We ran rev-vdW-DF2 on C_i (q = 0) in Sc2AuAl3 in R-3m (24-atom cell, chemical potentials of the pure elements) (remark: doubtful: it includes the strain energy of another functional's geometry) and found that its energy of formation is 1.19 eV.

We ran OFR2 on Hf5Te8 in C2/m and found that its density of states within about 0.4 eV of the Fermi energy is 0.488 states/eV per atom.

When In substituting for Ti in C15 TiCo2 in Fd-3m (1 in 8) is calculated with HSE03, the density of states within about 0.4 eV of the Fermi energy is 0.947 states/eV per atom.

We ran r2SCAN on the (101) surface of NiAuSn4 in P4/mmm (14.9 Å film) and found that its theoretical E_gap is 0.00 eV.

We ran PET-OMat-S (machine-learned potential) on the (0001) surface of NiSn3 in P6_3/m (4.0 Å thick film) and found that its surface energy per unit area is 0.46 J/m^2.

We ran PET-MAD-S 1.6 (machine-learned potential) on C_i (q = 0) in Ba2PtCuSb2 in P-6m2 (24-atom cell, chemical potentials of the pure elements) and found that its energy of formation is 3.24 eV.

We ran r2SCAN on Co_Hg in cinnabar-type mercury(II) oxide (1/12 substitution) (remark: doubtful: it includes the strain energy of another functional's geometry) and found that its energy of substitution is -0.80 eV.

We ran PBEsol on Ta_Mg (4-fold site) in magnesium orthosilicate (Mg2SiO4) in Cmc2_1 (1/12 substitution) and found that its cell spin magnetic moment is 1 Bohr magnetons and its largest local spin magnetic moment μ_spin is 0.508 Bohr magnetons.

We ran optB86b-vdW on Ag substituting for Pd (site 2 of 3) in Mg2Pd3Sn2 in R3m (1 in 12) and found that its density of states within about 0.4 eV of the Fermi energy is 0.380 states/eV per atom.

We ran rVV10 on MgMoF6 in C2/m (remark: without LO-TO splitting) and found that its ω_max(Γ) is 604 1/cm.

When Fe3Si (D0_3 (AlFe3 type), Fm-3m) is measured, the ordered moment is 2.2 μB (for Fe, 0 K, C site) and the magnetic anisotropy constant is 0.0108 MJ/m³ (0 K). When triiron silicide (Fe3Si) in P6_3/mmc is calculated with rVV10, the density of states within about 0.2 eV of the Fermi energy is 1.167 states/eV per atom, the spin polarisation near the Fermi level is -2.00 %, the largest local spin magnetic moment μ_spin is 1.794 Bohr magnetons, the MAE per atom (> 0 for easy axis) is 0.110 meV/atom, the magnetocrystalline anisotropy energy density (positive for an easy axis) is 1.566 MJ/m³ and the orbital moment m_orb of the most strongly magnetic element is 0.045 Bohr magnetons.

We ran PBEsol on the (101) surface of V8Sn in I4/mmm (8.6 Å film) and found that its density of states within about 0.2 eV of the Fermi energy is 1.170 states/eV per atom.

We ran PBEsol on the (11-20) surface of Mo3MnAl2C2 in P3m1 (4.4 Å film) and found that its surface energy per unit area is 2.76 J/m^2.

When CsKS in P4/nmm is calculated with HSEsol, the theoretical minimum direct band gap is 3.147 eV and the direction-averaged hole mass mh (harmonic mean) is 1.766 m₀.

We ran r2SCAN on Cl_O in KTO (KTaO3) in Pm-3m (1/24 substitution) (remark: doubtful) and found that its energy of substitution is 4.20 eV.

We ran PBEsol on SrNiAl2 in R3m and found that its single-crystal elastic constant C13 is 27.08 GPa, its single-crystal elastic constant C33 is 81.75 GPa, its single-crystal elastic constant C44 is 23.06 GPa, its Voigt-Reuss-Hill Poisson ratio ν_VRH is 0.257, its isotropic aggregate VP is 5.218 km/s and its isotropic aggregate VS is 2.986 km/s.